DFT-r2SCAN run on GdRh4Pb (space group F-43m) finished: volume = 17.5 Å³/atom
DFT-PBE run on PtTi (space group I41/amd, tetragonal) finished: ρ_calc = 12.92 g cm⁻³, energy relative to competing phases = 47 meV per atom, crystal binding energy relative to isolated atoms = 6.29 eV/atom, density of states at the Fermi level = 0.72 per eV per atom
DFT-r2SCAN run on CaPbPd (space group Pnma, orthorhombic) finished: net magnetic moment μ = 0.00 Bohr magnetons per atom
r2SCAN+U run on Ca3CoO6Zn (space group R-3c, rhombohedral) finished: heat of formation = -2.42 eV/atom
DFT-r2SCAN run on Ba3O9Y4 (space group R32, rhombohedral) finished: heat of formation = -3.46 eV/atom
DFT-PBE run on GdPt9 (space group R-3m, rhombohedral) finished: heat of formation = -0.41 eV/atom
DFT-r2SCAN run on LiAlO2 (space group C2/m) finished: B_0 = 172 GPa
DFT-r2SCAN run on RbRaBr3 (space group Pnma) finished: net magnetic moment μ = 0.00 Bohr magnetons per atom
DFT-r2SCAN run on CsV3Sn3Sb2 (space group P3m1) finished: energy relative to competing phases = 48 meV per atom, density of states at the Fermi level = 0.40 per eV per atom
DFT-r2SCAN run on double perovskite FeIrLa2O6 finished: heat of formation = -2.52 eV/atom
DFT-r2SCAN run on Co2Ge2Sc (space group I4/mmm, tetragonal) finished: B_0 = 151 GPa
DFT-HSE06 run on B2C2Mg (space group P-3m1, trigonal) finished: calculated bandgap energy = 3.02 eV